Computed values

Crystal	Symmetry	Case	Functional	Remark	Result
MnSn2	I4/mcm	-	DFT-r2SCAN	-	net spin moment 1.1 μ_B/atom
cubic SrZrO3	Pm-3m	-	AM05	-	computed direct band gap 3.574 eV
NiInSn	P3m1	-	DFT (LDA)	-	DOS within ~0.2 eV of EF 0.421 states/eV per atom; ⟨vF⟩ 7.043 10⁵ m/s
In5PAs4	I-4m2	+1.5% [110] uniaxial strain	DFT-r2SCAN	-	volume per atom 28 Å3/atom
Sc2CCl2	P-3m1	same cell size and shape as Ti2CCl2	DFT (LDA)	-	computed energy gap 0.3 eV
BaSrTi2O6	P4/mmm	-1.5% [001] uniaxial strain	DFT-PBEsol	doubtful	harmonic mean of the directional hole effective masses 1.116 m0
AgCuSn2	Pnnm	-	TPSS	-	computed energy gap 0.0 eV
GaAlP2	P-4m2	-	CHGNet 0.3.0 (machine-learned potential)	-	volume per atom 21 Å3/atom
ScGa3O6	P-3m1	-	r²SCAN+rVV10	-	me* 0.32 m0
Sn2HfTiO6	I4mm	-	DFT-r2SCAN	-	volume per atom 14 Å3/atom
SrMn2As2	P-3m1	spins alternating (11-20) planes	HSE03	-	net spin moment 0.0 μ_B/atom
HfSn2S3Se3	P3m1	-	LDA (VWN)	-	computed direct band gap 0.766 eV